Calculated properties

Compound & Space group & System & Functional & Remark & Result & observed \\
\hline
SnSiS2Se2 & C2, No. 5 & - & SCAN+rVV10 & - & average volume per atom 26.3 Å³/atom & - \\
LaYBiSe & Cm & - & HSE06 & - & theoretical bandgap 0.00 eV & - \\
TlAsF6 & R-3, No. 148 & - & PBEsol & doubtful: two programs disagree under PBEsol & average volume per atom 15.7 Å³/atom & - \\
Cd2Hg2STe3 & R3m & - & optB88-vdW & - & average volume per atom 34.5 Å³/atom & - \\
Sr2LaFeO6 & Fm-3m & - & PBEsol+U & not the ground state & softest optical mode frequency at q = 0 (negative if unstable) -153.4 1/cm & - \\
CaNi2Si2N & I4/mmm, No. 139 & - & PBEsol & without LO-TO splitting & highest Γ-point phonon frequency 964 1/cm & - \\
RbNaS & P-6m2, No. 187 & - & PBEsol & - & formation energy from the elements -0.99 eV atom⁻¹ & - \\
Rb3WO3F3 & R3, No. 146 & - & PBEsol & - & ε_s 7.7 & - \\
Hg4CdSe2Te3 & Imm2, No. 44 & biaxial ε_∥ = +0.5%, (010) plane & Stillinger-Weber (force field) & - & average volume per atom 31.5 Å³/atom & - \\
Mn3Ni & Pm-3m, No. 221 & - & optB86b-vdW & doubtful & stiffness matrix element C44 201.0 GPa; Voigt-Reuss-Hill Poisson ratio ν_VRH 0.278; polycrystalline longitudinal sound velocity 7.338 km/s; aggregate shear-wave velocity V_S 4.069 km/s; Debye temperature from elastic constants 617.6 K & - \\
GeC & R-3m, No. 166 & biaxial ε_∥ = +1.5%, (10-10) plane & WC & - & E(ε) − E(0) 6.240 meV/atom; half-trace of the in-plane stress tensor (compression negative) 5.888 GPa & - \\
AgZr2Sn & I4/mmm, No. 139 & - & r2SCAN & - & ρ(300 K) 38.2 μΩ·cm & - \\
YScAg2 & P4/mmm & - & PBEsol & - & average volume per atom 21.2 Å³/atom & - \\
TaNbMo2C3 & R3m & - & PBEsol & - & ρ(300 K) 46.5 μΩ·cm & - \\
VTiCN & I41md & - & PBEsol & without LO-TO splitting & highest Γ-point phonon frequency 689 1/cm & - \\
NdNi4Ag & F-43m, No. 216 & - & PBEsol & without LO-TO splitting & highest Γ-point phonon frequency 314 1/cm & - \\
GeBi2SeTe3 & R3m, No. 160 & - & r2SCAN+rVV10 & - & average volume per atom 31.2 Å³/atom & - \\
AlB3N4 & P-4m2, No. 115 & - & DD-RSH-CAM & - & theoretical bandgap 5.56 eV & - \\
Zr2InAl & P4/mmm, No. 123 & - & PBEsol & - & N(E) within ~0.2 eV of E_F 0.689 states/eV per atom; mean carrier speed at the Fermi energy 4.016 10⁵ m/s; G_Hill 55.97 GPa; polycrystalline Young's modulus (Hill) 143.0 GPa; stiffness matrix element C11 177.8 GPa; stiffness matrix element C12 70.98 GPa & - \\
ScAg2Al3 & P6/mmm, No. 191 & - & r2SCAN & - & formation energy from the elements -0.23 eV atom⁻¹ & - \\
B2 CoAl & - & [001]–[110] shear strain: +3% & HSEsol & - & N(E) within ~0.2 eV of E_F 0.194 states/eV per atom; mean carrier speed at the Fermi energy 3.750 10⁵ m/s; E(ε) − E(0) 5.470 meV/atom; τ 5.387 GPa & - \\
NaGaSTe & Cc, No. 9 & - & DD-r2SCANH & - & theoretical bandgap 3.57 eV & - \\
BaCuAgSnS3Se & P1, No. 1 & - & PBEsol+D3(BJ) & doubtful: it includes the strain energy of another functional's geometry & formation energy from the elements -0.81 eV atom⁻¹ & - \\
Au2CdGeSe2Te2 & Fmm2, No. 42 & - & HSE06 & doubtful: it includes the strain energy of another functional's geometry & formation energy from the elements -0.21 eV atom⁻¹ & - \\
CeSeH & P6_3/mmc, No. 194 & - & MGGAC & - & total magnetic moment per atom 0.33 μ_B/atom & - \\
LuWO4 & P2/c, No. 13 & biaxial ε_∥ = +0.8%, (010) plane & r2SCAN & without LO-TO splitting & highest Γ-point phonon frequency 830 1/cm & - \\
Sr3TiAl2O9 & P-3m1, No. 164 & biaxial ε_∥ = +1%, (0001) plane & PBEsol & - & N(E) within ~0.4 eV of E_F 0.567 states/eV per atom; E(ε) − E(0) 2.339 meV/atom; half-trace of the in-plane stress tensor (compression negative) 3.247 GPa & - \\
LaFeO3 & Imma & - & HISS & - & total magnetic moment per atom 1.00 μ_B/atom & LaFeO3 (orthorhombic perovskite, Pnma): saturation moment per atom 0.0088 μB (single crystal, in a saturating field, weak ferromagnetic moment of canted antiferromagnet, bulk) \\
K2Ag2SeTe & P-6m2, No. 187 & - & r2SCAN & - & unit-cell parameter a 4.678 angstrom; ρ 4.690 g/cm^3; mean nearest-neighbour (NN) spacing 2.970 angstrom & - \\
HfO2 & P42/nmc & -1% uniaxial strain along [110] & DD-r2SCANH+SOC & - & theoretical bandgap 7.15 eV & unstrained HfO2 (phase not stated): band gap 6.0 eV \\
GaAl3AsP2Sb & Amm2, No. 38 & - & PBEsol & - & formation energy from the elements -0.33 eV atom⁻¹ & - \\
Mg2CdO3 & P-3m1, No. 164 & biaxial ε_∥ = -1.6%, (10-10) plane & PBEsol & - & softest optical mode frequency at q = 0 (negative if unstable) 133.4 1/cm; direction-averaged lattice contribution to the thermal conductivity at 300 K 10.56 W m-1 K-1; in-plane (⊥ c) lattice thermal conductivity at 300 K 11.80 W m-1 K-1; average κ_L at 300 K (isotopically pure) 10.90 W m-1 K-1 & - \\